DFT results

r2SCAN gives In8Ga2Sn (C2/m) a g(EF) of 0.44 per eV per atom.
r2SCAN+rVV10 predicts that Bi8Te3 (R-3m) has a g(EF) of 0.055 per eV per atom.
r2SCAN predicts that BaPd2Ge (Cmcm) has a g(EF) of 0.41 per eV per atom.
r2SCAN+rVV10 gives Sr5CaBi4 (C2/m) a g(EF) of 0.020 per eV per atom.
r2SCAN gives Bi3PdO7 (C222_1) a g(EF) of 0.42 per eV per atom.
r2SCAN predicts that Zr4PN2 (Cmcm) has a g(EF) of 0.41 per eV per atom.
r2SCAN gives Ca2Zn4AlGe3 (P-4m2) a g(EF) of 0.19 per eV per atom.
r2SCAN predicts that Y2Ir7B3 (P6/mmm) has a g(EF) of 0.47 per eV per atom.
r2SCAN gives Y4RhIn (F-43m) a g(EF) of 0.54 per eV per atom.
r2SCAN gives CaPd2Au10 (Fmmm) a g(EF) of 0.29 per eV per atom.
r2SCAN gives Mg4NiAu3 (P4/mmm) a g(EF) of 0.32 per eV per atom.
r2SCAN predicts that ScRhAu (P6_3/mmc) has a g(EF) of 0.49 per eV per atom.
r2SCAN gives La2MgNi4Si3 (P-4m2) a g(EF) of 0.54 per eV per atom.
r2SCAN gives Sr3Ga3Ge2 (Cmcm) a g(EF) of 0.32 per eV per atom.
r2SCAN predicts that SrNi2Ga2 (P4/nmm) has a g(EF) of 0.60 per eV per atom.
r2SCAN gives BaYNiS3 (Cmcm) a g(EF) of 0.21 per eV per atom.